First-principles data

β-PbO₂ by r²SCAN -> DOS at EF 0.043 per eV per atom
Al₂CuTi₃C (Fd3̄m) by r²SCAN -> DOS at EF 0.46 per eV per atom
Pb₃La₅As (P6₃/mcm) by r²SCAN -> DOS at EF 0.15 per eV per atom
InRuSc₃ (Fmmm) by r²SCAN -> DOS at EF 0.56 per eV per atom
Ga₂CuNiSr₂ (Ibam) by r²SCAN -> DOS at EF 0.71 per eV per atom
Ag₃La₂ (I4/mmm) by r²SCAN -> DOS at EF 0.76 per eV per atom
PdNi₄Ca₂As₃ (P4̄m2) by r²SCAN -> DOS at EF 0.68 per eV per atom
Al₂Ir₂NiCoTi₂ (P4̄m2) by r²SCAN -> DOS at EF 0.45 per eV per atom
Tl₃Rh₂Ca₂ (C2/m) by r²SCAN -> DOS at EF 0.36 per eV per atom
InAgAu₂ (I4/mmm) by r²SCAN -> DOS at EF 0.27 per eV per atom
CuY₄Te₃ (Cmmm) by r2SCAN+rVV10 -> DOS at EF 0.71 per eV per atom
Ba16Pt3Au5 (Cm) by r²SCAN -> DOS at EF 0.54 per eV per atom
AgSr₃Si₂ (Pnma) by r²SCAN -> DOS at EF 0.69 per eV per atom
La3GaSi3 (Imm2) by r²SCAN -> DOS at EF 0.46 per eV per atom
Rh₅Mg₆ (Immm) by r²SCAN -> DOS at EF 0.46 per eV per atom
Bi₄Rh₃Ba₂ (Fmmm) by r2SCAN+rVV10 -> DOS at EF 0.49 per eV per atom
Ga₃Pd₂Y₃Ge (P6̄2m) by r²SCAN -> DOS at EF 0.31 per eV per atom
VPd6Au (P4/mmm) by r²SCAN -> DOS at EF 0.99 per eV per atom
AlZrRu₂ (Fm3̄m) by r²SCAN -> DOS at EF 0.82 per eV per atom
Cu₂SF (R3̄m) by r²SCAN -> DOS at EF 0.62 per eV per atom
AuRh₄Ca₂Sb₃ (P4̄m2) by r²SCAN -> DOS at EF 0.57 per eV per atom
AlVIr₂ (P4/mmm) by r²SCAN -> DOS at EF 0.39 per eV per atom
AgCoBaP (P4/nmm) by r²SCAN -> DOS at EF 0.55 per eV per atom
AuIrBa₂ (P2₁/m) by r²SCAN -> DOS at EF 0.72 per eV per atom
Ag₄MgCa₃ (P4/mmm) by r²SCAN -> DOS at EF 0.51 per eV per atom
In₂Pt₂Sr (C2/m) by r²SCAN -> DOS at EF 0.36 per eV per atom
Mn₃IBr₇ (Cm) by r2SCAN+U+rVV10 -> DOS at EF 0.53 per eV per atom
BiAu₂Ca₂ (Cmmm) by r2SCAN+rVV10 -> DOS at EF 0.24 per eV per atom
Pd2CuAu (R-3m) by r²SCAN -> DOS at EF 0.51 per eV per atom
Zn₇NiSr₂ (P4̄m2) by r²SCAN -> DOS at EF 0.53 per eV per atom
Sn₄Pd₈Sc₃Y (R3̄m) by r²SCAN -> DOS at EF 0.42 per eV per atom
InMgAs (R3̄m) by r2SCAN+rVV10 -> DOS at EF 0.17 per eV per atom